Calculated properties

When SrPtZn (100) [P4/nmm, No. 129] (6.5 Å thick film) is calculated with rev-vdW-DF2, the density of electronic states g(E) within roughly 0.2 eV on either side of the Fermi level is 0.286 states/eV per atom.
We ran DFT-r2SCAN on BaCu2Al3 [P6/mmm, No. 191] and found that its density of electronic states g(E) within roughly 0.4 eV on either side of the Fermi level is 0.340 states/eV per atom.
When KScTi2O6 (001) [C2/c, No. 15] (8.8 Å thick film) is calculated with DFT-HSE06, the calculated bandgap energy is 4.9 eV.
When a cobalt atom occupying a hafnium lattice site (Co_Hf) in hafnium trisulfide [P2_1/m, No. 11] (1 of 8 replaced) is calculated with optB88-vdW (remark: doubtful: the moment doesn't fit the electron count, so bands are partly filled on this k-mesh), the total spin magnetic moment of the cell is 0.860 μ_B and the largest local spin magnetic moment μ_spin is 0.488 μ_B.
We ran LAK on an aluminum atom occupying a germanium lattice site (Al_Ge) in a sheet of germanium monoxide (Al doping level: 25%) (remark: doubtful) and found that its CBM depth below vacuum is 3.0 eV.
We ran r²SCAN+SOC on Ba2P (001) [Fd-3m, No. 227] (16.4 Å thick film) and found that its surface energy per unit area is 0.3 J/m^2.
We ran DFT-HSE06 on ZnSn4 (110) [Ccce, No. 68] (11.3 Å thick film) and found that its calculated bandgap energy is 0.0 eV.
We ran SCAN on LaPbO2Cl (001) [P2_1/m, No. 11] (15.8 Å thick film) and found that its calculated smallest direct gap is 3.327 eV.
We ran PBEsol+D3 on In substituting for Zn in chalcopyrite ZnSnAs2 [I-42d] (1 in 8) (remark: doubtful: it includes the strain energy of another functional's geometry) and found that its substitutional energy is 0.6 eV.
When a neutral zinc monovacancy (V_Zn) in Zn2SnSe4 [P-42m, No. 111] (28-site supercell) is calculated with DFT-PBEsol, the total spin magnetic moment of the cell is 2 μ_B and the largest local spin magnetic moment μ_spin is 0.289 μ_B.
We ran DFT-PBEsol on Ti5Ga2Sn [Fmmm, No. 69] and found that its density of electronic states g(E) within roughly 0.4 eV on either side of the Fermi level is 1.240 states/eV per atom.
We ran DFT-r2SCAN on a germanium atom occupying an aluminum lattice site (Ge_Al) in Zn7Al [Fm-3m, No. 225] (1 of 4 replaced) and found that its a-axis lattice constant is 7.779 Å, its average bond length at the dopant site (12 nearest neighbors) is 2.780 Å and its per-atom volume change ΔV/V_0 is 0.647 %.
We ran DFT-PBEsol on Ta3Nb4 [I4/mmm, No. 139] and found that its B_0 is 193 GPa.
We ran DFT-r2SCAN on the (100) surface of SrZn3 [C2/m] (6.1 Å film) and found that its surface energy per unit area is 0.6 J/m^2.
When Mg substituting for Bi in Ba2BiTaO6 [R-3] (1 in 4) is calculated with DFT-r2SCAN, the a-axis lattice constant is 5.995 Å, the c-axis length is 14.60 Å, the average bond length at the dopant site (6 nearest neighbors) is 2.219 Å and the per-atom volume change ΔV/V_0 is -3.979 %.
We ran DFT-HSE06 on Ba2PdPH (010) [P2_1/m, No. 11] (8.8 Å thick film) and found that its CBM depth below vacuum is 1.3 eV.
When the (100) surface of SrAs [Immm] (9.1 Å film) is calculated with DFT-HSE06, the calculated smallest direct gap is 0.963 eV.
We ran r²SCAN+D3(BJ)-ATM on Sc3SiSe2 [C2/c] and found that its density of electronic states g(E) within roughly 0.4 eV on either side of the Fermi level is 0.319 states/eV per atom.
We ran DFT-r2SCAN on the (010) surface of Ca3Zn4 [Immm] (4.4 Å film) and found that its density of electronic states g(E) within roughly 0.2 eV on either side of the Fermi level is 0.674 states/eV per atom.
We ran DFT-r2SCAN on FeCo3Ni2 [P3m1, No. 156] and found that its average volume per atom is 11 Å3/atom.
When a gadolinium atom occupying an yttrium lattice site (Gd_Y) in MgY2Ag5 [I4/mmm, No. 139] (1 of 8 replaced) is calculated with DFT-PBEsol, the a-axis lattice constant is 4.917 Å, the c-axis length is 13.34 Å, the average bond length at the dopant site (14 nearest neighbors) is 3.245 Å and the per-atom volume change ΔV/V_0 is 0.172 %.
When a neutral Ca vacancy in Ca2PbI6 [P-31m] (27-atom cell) is calculated with HSE06+D3(BJ), the calculated largest E_g near the Fermi energy is 3.755 eV and the calculated energy of the lowest unoccupied state relative to the highest occupied state is 0.000 eV.
We ran HISS on Sr2PdAg (110) [Fm-3m, No. 225] (7.9 Å thick film) (remark: doubtful: it includes the strain energy of another functional's geometry) and found that its surface energy per unit area is 0.5 J/m^2.
When In2Al3P3As2 (100) [Imm2, No. 44] (8.1 Å thick film) is calculated with EV93, the CBM depth below vacuum is 3.6 eV.
When a sheet of Bi2Sb4SeTe8 [Cm] (1 layer) is calculated with rVV10 (remark: doubtful), the ionisation energy is 5.3 eV.
When Mg substituting for In (site 2 of 2) in Sc12ZnIn3 [P4/mmm] (1 in 6) is calculated with r²SCAN+rVV10, the density of electronic states g(E) within roughly 0.4 eV on either side of the Fermi level is 1.359 states/eV per atom.
When a neutral cobalt monovacancy (V_Co) in Sc4IrCo2 [R-3m, No. 166] (relative to the pure elements, supercell of 28 atoms) is calculated with TM (remark: doubtful: it includes the strain energy of another functional's geometry), the ΔE_f is 0.8 eV.
We ran DFT-r2SCAN on CsNa2As [Pmmn, No. 59] and found that its a-axis lattice constant is 5.095 Å, its lattice parameter b is 7.123 Å and its c-axis length is 7.489 Å.
We ran DFT-HSE06 on a chromium atom occupying a cobalt lattice site (Cr_Co) in Ta2Co [I4/mcm, No. 140] (1 of 8 replaced) and found that its substitutional energy is 2.1 eV.
When the (110) surface of CoNiAs [F-43m] (9.5 Å film) is calculated with vdW-DF3-opt1 (remark: doubtful: it includes the strain energy of another functional's geometry), the surface energy per unit area is 1.6 J/m^2.
We ran r²SCAN+D3(BJ)-ATM on a 2D form of PdNb2S4Se2 [C2/m, No. 12] (1L) and found that its density of electronic states g(E) within roughly 0.2 eV on either side of the Fermi level is 0.169 states/eV per atom.
When a neutral Mn vacancy in MnAl5 [P-62m] (36-atom cell) is calculated with BEEF-vdW (remark: doubtful: the moment doesn't fit the electron count, so bands are partly filled on this k-mesh), the calculated energy of the lowest unoccupied state relative to the highest occupied state is 0.000 eV.